DFT results

SiCl₄/Rh(211) adsorption system | detailed balance with unit sticking on r2SCAN+rVV10//rev-vdW-DF2 (remark: the same calculation in rev-vdW-DF2 missed its lab check on binding energies; the slab's lower magnetic state isn't used) | log10 of the desorption rate constant in s⁻¹ (200 °C) 4.9 | log10 of the desorption rate constant in s⁻¹ (300 °C) 6.8 | log10 of the desorption rate constant in s⁻¹ (400 °C) 8.0
Cl atom loss from gaseous BCl₃(OH₂) to form BCl₂(OH₂) | r2SCAN-D4//ωB97X-D3(BJ) (remark: not checked against measurements) | bond dissociation energy at 0 K 4.79 eV
(101) face of alpha-cristobalite (SiO₂) bearing 4.9 OCH₃ groups per square nanometer, surface O atom (bonded to C and Si; 1.3 Å below the surface's top heavy atom; one of 4 alike) | r2SCAN+rVV10 | bond length O-C 1.42 Å | bond length O-Si 1.62 Å
diamond cubic elemental silicon, gold on a lattice site, charge 0, spin 1/2, about C1 symmetry, nucleus: Si with 4 Si at 2.35 to 2.36 Å, 5.96 Å from the atom with the most spin | r2SCAN on HSE06 geometries (remark: not the lowest state that a search found; the ground state is unsure; the isotropic part lacks core polarization) | isotropic ²⁹Si hyperfine coupling a -18.8 MHz | axial ²⁹Si hyperfine coupling b (A∥ = a + 2b) -3.52 MHz
bare wurtzite ZnO(10-10), reaction Zn(acnac)* + Hacnac(g) → Zn(acnac)2* + H* (on O) (acnac = 4-iminopent-2-en-2-olate) at a top Zn atom (originally bonded to 3 O), 1.34 nm² cell | r2SCAN+rVV10 (remark: not checked against measurements; a state may be metastable; crowded by its periodic images) | reaction energy of the ligand's uptake -2.00 eV
clean MgO(100), Si atom (bonded to 3 H and N; one of 2 alike) of intact adsorbed trisilylamine, adsorption density 0.71 nm⁻² | HSE06 ΔSCF on r2SCAN+rVV10 geometries (remark: its lab check passed, but had no case like this; at best metastable, as a reacted form is lower) | core-level Si 2p3/2 binding energy (from the vacuum level of the adsorbate-free surface, calibrated to one measured line) 105.61 eV
gas-phase dissociative ionization e⁻ + AuMe(CO) → AuMe⁺ + CO + 2 e⁻ | PBE0-D3(BJ)//ωB97X-D3(BJ) (remark: not checked against measurements) | thermochemical threshold energy at 0 K 10.91 eV
InGaZnO₄ in the amorphous state, O atom (neighbours Ga at 1.83 Å (which has 5 O), In at 2.08 Å (6 O), In at 2.25 Å (6 O)), defect-free quenched configuration #3, spectral broadening 1 eV, measured ZnO peak used as the energy calibration standard | r2SCAN with half a core hole (remark: such values missed their lab check; a learned potential made the glass) | onset of the O K-edge absorption (where the cross-section reaches 0.25 Mb) 531.24 eV | centroid of the O K-edge absorption (over 528 to 548 eV) 538.79 eV | peak energy of the O K-edge absorption (1st of 3 peaks) 534.1 eV | peak energy of the O K-edge absorption (2nd of 3 peaks) 540.0 eV | peak energy of the O K-edge absorption (3rd of 3 peaks) 542.4 eV
gaseous POBr3, name: tribromooxophosphorus | ωB97M-V without VV10//ωB97X-D3(BJ) (remark: not checked against measurements) | mean static electronic polarizability 13.5 Å³
gaseous trimethylborane (BMe3), B atom (bonded to 3 C), free molecule | RPBE ΔSCF on r2SCAN+rVV10 geometries | core-level B 1s binding energy (from the vacuum level, calibrated to one measured line) 196.17 eV | core-level B 1s binding-energy shift (relative to B bonded to 3 Cl in gaseous BCl3) -3.81 eV
gas-phase dissociation BEt3⁺ → BEt2 + C2H5⁺ | ωB97M-V//ωB97X-D3(BJ) (remark: not checked against measurements) | dissociation energy at 0 K 3.20 eV
surface reaction CH₃C(C)C(CH₂)(CH₃)O_ads → CH₃C(C)C(CH)(CH₃)O_ads + H_ads on single-crystal Ru(0001) | optB88-vdW//rev-vdW-DF2 (remark: the same calculation in rev-vdW-DF2 missed its lab check) | activation barrier from the adsorbed reactant 0.64 eV
the reaction MoH(Cp)* → Mo(Cp)* + H* on Mo(110) | r2SCAN+rVV10//rev-vdW-DF2 (remark: the same calculation in rev-vdW-DF2 missed its lab check) | activation barrier from the adsorbed reactant 0.34 eV
germanium-I, lithium interstitial, +1 charge state, 1 × 10²⁰ defects per cm³, excluding phonon scattering by free carriers | HSE06 (partly with r2SCAN force constants) + T-matrix and Boltzmann transport (remark: the same calculation in r2SCAN missed its lab check on dopants that give free carriers) | mean phonon-defect scattering rate (0.5 THz) 0.0010 ns⁻¹ | mean phonon-defect scattering rate (1 THz) 0.023 ns⁻¹ | mean phonon-defect scattering rate (1.5 THz) 0.18 ns⁻¹ | mean phonon-defect scattering rate (2 THz) 3.2 ns⁻¹ | mean phonon-defect scattering rate (3 THz) 19 ns⁻¹ | mean phonon-defect scattering rate (4 THz) 23 ns⁻¹
4H-carborundum, silicon interstitial, 4H polytype, charge -1, spin 1/2, about C1 symmetry, nucleus: Si with 4 C at 1.88 to 1.92 Å, 2.91 Å from the atom with the most spin | PBEsol on HSE06 geometries (remark: this charge is never the stable one; the isotropic part lacks core polarization) | isotropic ²⁹Si hyperfine coupling a -9.02 MHz | axial ²⁹Si hyperfine coupling b (A∥ = a + 2b) -1.42 MHz
clean silicon (001) surface with a 2×1 reconstruction, reaction SnH4(g) → SnH3* + H* (dissociative adsorption) at the two atoms of one dimer (bare Ge and bare Ge), 2.36 nm² simulation cell | transition-state theory on rev-vdW-DF2//r2SCAN+rVV10 (remark: r2SCAN+rVV10 missed its lab check on barriers) | log10 of the rate of crossing the barrier in s⁻¹ (from the gas at 1 Torr, per free site, 400 °C) 3.9 | log10 of the rate of crossing the barrier in s⁻¹ (from the gas at 1 Torr, per free site, 600 °C) 3.6 | log10 of the rate of crossing the barrier in s⁻¹ (from the gas at 1 Torr, per free site, 800 °C) 3.4 | log10 of the rate of crossing the barrier in s⁻¹ (from the gas at 1 Torr, per free site, 1000 °C) 3.4 | log10 of the rate constant of crossing the barrier in s⁻¹ (from the adsorbed state, 400 °C) 10.5 | log10 of the rate constant of crossing the barrier in s⁻¹ (from the adsorbed state, 600 °C) 10.9
bilayer of WSSe (S-W-Se from the bottom) in AbA AcA stacking, stacking notation starts at the bottom, capitals mark anions | HSE06-D3(BJ) on r2SCAN+rVV10 geometries (remark: not checked against measurements; sensitive to the layer spacing, which this method didn't relax) | energy relative to AbA BaB stacking 129.09 meV per unit cell
interstitial H in amorphous In-Zn oxide (In:Zn = 5:1), 174-atom sample no. 4, Fermi level at the conduction band minimum, against ½H2 | HISS (remark: a learned potential made the glass; not checked against measurements) | formation energy at the most stable site (charge +1) -1.27 eV | formation energy at the most stable site (charge -1, counting only the hydride at -1) 0.67 eV
CH₃CH₂CH₃ on Si-terminated h-MoSi₂(10-11) | RPBE//rev-vdW-DF2 (remark: the same calculation in rev-vdW-DF2 missed its lab check) | adsorption energy (negative if bound) 0.17 eV | formation energy (against CH4(g) and H2(g)) 1.77 eV
bare Cu(100), ordered monolayer of the sulfonic acid C18H38O3S (R-SO3H → RSO3* + ½ H2, R = octadecyl), 3.94 molecules per nm², 1 per cell | BEEF-vdW on rev-vdW-DF2 geometries (remark: this kind of calculation missed its lab check; such changes were mostly too negative) | change in work function on coating 0.39 eV
bcc wolfram, tin–vacancy pair, minimum-energy geometry along the jump path | PBEsol (remark: this method missed its lab check) | relaxation volume -2.2 Å³
H interstitial in amorphous In-Ga-Zn-O (In:Ga:Zn = 2:2:1) | HISS (remark: a learned potential made the glass; leaves out levels buried in the valence band) | standard deviation over sites of the filled Kohn-Sham level of H (charge -1) 0.34 eV
scandium-doped TiO₂ anatase (2 Sc in place of titanium and 1 vacant oxygen site in 12 formula units), energetically preferred among sampled configurations, mechanically free | r2SCAN+rVV10 (remark: this method missed its lab check; the rutile cell can't hold a distortion that may lower it; these methods wrongly put other TiO2 phases below rutile) | energy relative to the rutile phase -20.1 meV per formula unit
amorphous InGaO_x (In/Ga = 1/1), In atom (bonded to 5 O; 3.99 Å from the defect) at interstitial H (charge -1; as a hydroxyl; nearest metals Ga at 2.3 Å, In at 2.5 Å, In at 2.8 Å, In at 3.1 Å and In at 3.4 Å) | LAK on r2SCAN geometries (remark: such values missed their lab check, which had only other elements; a learned potential made the glass; metals trap two of the electrons, and in HSE06 such forms are almost never as stable as charge +1; includes a lasting rearrangement of the glass) | quadrupole coupling C_Q of ¹¹⁵In 178 MHz